Compound & Case & Theory & Remark & s-channel spin population in the atom's projector augmented-wave sphere [electrons] & p-projected spin density integrated over the atomic PAW sphere [electrons] \\
\hline
a-InGaZnO4 at a low density of 5.24 g/cm³ & O atom (neighbours Ga at 1.84 Å (which has 3 O), Zn at 1.97 Å (4 O), In at 2.07 Å (5 O); 2.83 Å from the defect) at an O vacancy (charge +1; the missing O was bonded to 1 In, 1 Ga and 1 Zn; nearest metals Ga at 1.6 Å, Zn at 2.4 Å, In at 3.3 Å, Zn at 3.3 Å and Zn at 3.4 Å) & LAK on r²SCAN geometries & a learned potential made the glass; this form is never the stable one in HSE06 & 0.006 & 0.065 \\